Simulation summary

| formula | space group | case | method | calculated energy band gap [eV] | observed |
|---|---|---|---|---|---|
| CaPd2InGa | - | (100) film, about 9 Å thick (on the ordered crystal's own axes), with Si for the outermost Ga | N12 | 0.00 | - |
| Ir8Cu(100) | #139 | film thickness 16.2 Å | HSE | 0.00 | - |
| CaCu8As4(101) | #87 | film thickness 3.6 Å | r²SCAN+rVV10 | 0.00 | - |
| Ni3Sb | #221 | - | TM | 0.00 | - |
| Zr2Ta3Ir | P63/mmc | - | HSE | 0.00 | - |
| Co2Ge(100) | #62 | film thickness 7.4 Å | GGA-PBEsol | 0.00 | bulk Co2Ge (hexagonal, P63/mmc): band gap = 0 eV (metallic, no gap) |
| LiTl2GaF6 | #164 | - | HSEsol | 6.10 | - |
| Ag2GeTe3 | Cmc21 | - | B3PW91 | 1.03 | Ag2GeTe3 (phase not stated): band gap = 0.25 eV (electrical) |
| HfRuPdGa | I-4m2 | - | HSE | 0.00 | - |
| CsInBiH(11-20) | #156 | film thickness 4.8 Å | AM05 | 1.31 | - |
| Y4Ag2ZnAl(10-10) | #166 | film thickness 5.8 Å | GGA-PBEsol | 0.00 | - |
| Nb4MoGe3 | I4/mcm | (101) surface, 9.0 Å film | HISS | 0.00 | - |
| ordered Sc2Sn0.5Ge0.5Se | #10 | - | r²SCAN-L | 0.00 | - |
| FeB-type TiSi(110) | - | film thickness 9.5 Å | GGA-PBEsol | 0.00 | bulk TiSi (Pnma): band gap = 0 eV (metallic, no gap) |
| Ca2Ag | #139 | - | HSE | 0.00 | - |
| In6GaSn2(100) | #12 | film thickness 12.4 Å | HSE | 0.00 | - |
| Y3Sn7 | Cmmm | (100) surface, 6.5 Å film | HSE | 0.00 | - |
| IrNiCuAg4 | Cm | - | HSE | 0.00 | - |
| MnFeGe | Pmmn | (010) surface, 5.7 Å film | GGA-PBEsol | 0.00 | - |
| Fe3Pt4Ni2 | C2/m | (100) surface, 15.7 Å film | HSE | 0.00 | - |
| Zr3CoBi | #11 | - | HSEsol | 0.00 | - |
| Pd8AuIn2(001) | #71 | film thickness 18.0 Å | r²SCAN | 0.00 | - |
| ordered Ta0.5Nb0.5Au | #35 | - | r²SCAN | 0.00 | - |
| ordered In0.4Al0.6As(010) | #8 | film thickness 4.1 Å | HSE | 2.45 | - |